Simulation summary

WMoSe<sub>4</sub> [P-6m2], substitutional Nb impurity at the W site (Nb<sub>W</sub>), optimal growth conditions for forming the defect
functional: r2SCAN+rVV10 with HSE06 band edges
energy of formation for net charge 0 with the electron chemical potential at the VBM: 0.39 eV
energy of formation for net charge -1 with the electron chemical potential at the VBM: 0.48 eV

Ga<sub>3</sub>AlSb<sub>4</sub> [P-43m], interstitial H atom (H<sub>i</sub>), optimal growth conditions for forming the defect
functional: r2SCAN+rVV10 with HSE06 band edges
energy of formation for net charge +1 with the electron chemical potential at the VBM: 1.62 eV
energy of formation for net charge 0 with the electron chemical potential at the VBM: 2.40 eV
energy of formation for net charge -1 with the electron chemical potential at the VBM: 2.43 eV

AgBi<sub>2</sub>InS<sub>5</sub> [Cmc2<sub>1</sub>], substitutional Sr impurity at the Ag site (Sr<sub>Ag</sub>), optimal growth conditions for forming the defect
functional: r2SCAN with HSE06 band edges
energy of formation for net charge +1 with the electron chemical potential at the VBM: 0.24 eV
energy of formation for net charge 0 with the electron chemical potential at the VBM: 2.10 eV

hexagonal zinc telluride [P6<sub>3</sub>mc], substitutional Co impurity at the Zn site (Co<sub>Zn</sub>), optimal growth conditions for forming the defect
functional: r2SCAN+rVV10 with HSE06 band edges
energy of formation for net charge 0 with the electron chemical potential at the VBM: 0.41 eV
energy of formation for net charge -1 with the electron chemical potential at the VBM: 1.76 eV
energy of formation for net charge -2 with the electron chemical potential at the VBM: 4.72 eV

Al<sub>7</sub>BN<sub>8</sub> [Cm], substitutional vanadium impurity at the Al site, 4b site (0.34, 0.24, 0.17), under growth conditions most favorable to the defect
functional: r2SCAN with HSE06 band edges
energy of formation for net charge +2 with the electron chemical potential at the VBM: -3.45 eV
energy of formation for net charge 0 with the electron chemical potential at the VBM: 1.46 eV
energy of formation for net charge -1 with the electron chemical potential at the VBM: 5.69 eV
energy of formation for net charge -2 with the electron chemical potential at the VBM: 10.53 eV
energy of formation for net charge -3 with the electron chemical potential at the VBM: 15.93 eV

Ge<sub>3</sub>SeS<sub>2</sub> [P2<sub>1</sub>/m], substitutional Ga impurity at the Ge site (Ga<sub>Ge</sub>), 2e site, x = 0.34, y = 0.25, z = 0.83, in the growth limit that most favours the defect
functional: r2SCAN+rVV10 with HSE06 band edges
energy of formation for net charge 0 with the electron chemical potential at the VBM: 1.00 eV
energy of formation for net charge -1 with the electron chemical potential at the VBM: 1.03 eV

chalcopyrite ZnGeAs2 [I-42d], As on Zn's site, in the growth that favours it most
functional: r2SCAN with HSE06 band edges
remark: further charges may be stable
energy of formation for net charge +2 with the electron chemical potential at the VBM: 1.18 eV
energy of formation for net charge +1 with the electron chemical potential at the VBM: 1.32 eV
energy of formation for net charge 0 with the electron chemical potential at the VBM: 2.25 eV
energy of formation for net charge -1 with the electron chemical potential at the VBM: 3.18 eV
energy of formation for net charge -2 with the electron chemical potential at the VBM: 4.60 eV
energy of formation for net charge -3 with the electron chemical potential at the VBM: 5.93 eV

Ba<sub>4</sub>SeS<sub>3</sub> [Cmmm], substitutional K impurity at the Ba site (K<sub>Ba</sub>), 4g (0.24, 0, 0), in the defect's most favourable growth limit
functional: r2SCAN+rVV10 with HSE06 band edges
remark: further charges may be stable
energy of formation for net charge +1 with the electron chemical potential at the VBM: 1.53 eV
energy of formation for net charge 0 with the electron chemical potential at the VBM: 0.91 eV
energy of formation for net charge -1 with the electron chemical potential at the VBM: 1.45 eV

Hg<sub>3</sub>TeS<sub>2</sub> [Cc], S-site vacancy (V<sub>S</sub>), 4a site, fractional coordinates 0.39, 0.26, 0.64, growth limit where the defect forms most readily
functional: r2SCAN+rVV10 with HSE06 band edges
remark: further charges may be stable
energy of formation for net charge +2 with the electron chemical potential at the VBM: -0.05 eV
energy of formation for net charge +1 with the electron chemical potential at the VBM: 0.07 eV
energy of formation for net charge 0 with the electron chemical potential at the VBM: 0.19 eV

Pb<sub>3</sub>ZrTi<sub>2</sub>O<sub>9</sub> [Pmm2], substitutional Al impurity at the Ti site (Al<sub>Ti</sub>), optimal growth conditions for forming the defect
functional: r2SCAN with HSE06 band edges
remark: further charges may be stable
energy of formation for net charge +1 with the electron chemical potential at the VBM: 1.62 eV
energy of formation for net charge 0 with the electron chemical potential at the VBM: 1.56 eV
energy of formation for net charge -1 with the electron chemical potential at the VBM: 1.71 eV

MgCd<sub>3</sub>Te<sub>4</sub> [Amm2], substitutional Cr impurity at the Mg site (Cr<sub>Mg</sub>), optimal growth conditions for forming the defect
functional: r2SCAN+rVV10 with HSE06 band edges
energy of formation for net charge +2 with the electron chemical potential at the VBM: 0.70 eV
energy of formation for net charge +1 with the electron chemical potential at the VBM: 0.54 eV
energy of formation for net charge 0 with the electron chemical potential at the VBM: 0.91 eV
energy of formation for net charge -1 with the electron chemical potential at the VBM: 2.30 eV

Ag<sub>2</sub>HgSiS<sub>4</sub> [I-42m], substitutional P impurity at the Si site (P<sub>Si</sub>), optimal growth conditions for forming the defect
functional: r2SCAN with HSE06 band edges
energy of formation for net charge +1 with the electron chemical potential at the VBM: -0.46 eV
energy of formation for net charge 0 with the electron chemical potential at the VBM: 1.05 eV
energy of formation for net charge -1 with the electron chemical potential at the VBM: 3.10 eV

magnesium tantalate (MgTa<sub>2</sub>O<sub>6</sub>) [Pbcn], Mg interstitial (Mg<sub>i</sub>), optimal growth conditions for forming the defect
functional: r2SCAN with HSE06 band edges
remark: further charges may be stable
energy of formation for net charge +2 with the electron chemical potential at the VBM: -6.60 eV
energy of formation for net charge +1 with the electron chemical potential at the VBM: -1.69 eV
energy of formation for net charge 0 with the electron chemical potential at the VBM: 3.29 eV

alpha-GaPO4 [P3121], interstitial Ga, in the growth that favours it most
functional: r2SCAN with HSE06 band edges
remark: further charges may be stable
energy of formation for net charge +3 with the electron chemical potential at the VBM: -5.92 eV
energy of formation for net charge +2 with the electron chemical potential at the VBM: -3.15 eV
energy of formation for net charge +1 with the electron chemical potential at the VBM: -0.89 eV

palladium(II) selenide (PdSe) [P4<sub>2</sub>/mbc], Pd interstitial (Pd<sub>i</sub>), optimal growth conditions for forming the defect
functional: r2SCAN with HSE06 band edges
remark: further charges may be stable
energy of formation for net charge +4 with the electron chemical potential at the VBM: 1.64 eV
energy of formation for net charge +3 with the electron chemical potential at the VBM: 1.27 eV
energy of formation for net charge 0 with the electron chemical potential at the VBM: 1.20 eV

MgIn<sub>2</sub>SnAs<sub>4</sub> [I-42m], interstitial H atom (H<sub>i</sub>), optimal growth conditions for forming the defect
functional: r2SCAN+rVV10 with HSE06 band edges
energy of formation for net charge +1 with the electron chemical potential at the VBM: 0.96 eV
energy of formation for net charge 0 with the electron chemical potential at the VBM: 1.87 eV
energy of formation for net charge -1 with the electron chemical potential at the VBM: 2.92 eV